Calculated properties

[r2SCAN molecular dynamics] gallium mononitride (P63mc, #186), Ga primary knock-on atom (PKA), wurtzite structure, bonded to 4 N, 192-atom cell at 0 K, kicked about 3° off the line of one of its bonds, away from that neighbour, 67° from pointing at a bonded neighbour, 72° from the c axis, on a line that passes 1.3 Å from the Ga atom 4.3 Å ahead (remark: not checked against measurements; from the kinematics of one head-on collision with a free atom): minimum incident Xe ion energy to transfer the threshold displacement energy (any surviving defect) = 26.2 eV, knock-on threshold Eth (incident electron energy, any stable defect) = 504 keV